{"formula": "PdIn₆Sb₂", "sg": "P6̄2m", "xc": "r²SCAN+rVV10", "mean Bader atomic volume of palladium [Å3]": 21.6, "mean Bader atomic volume of indium [Å3]": 23.5, "mean Bader atomic volume of antimony [Å3]": 31.3}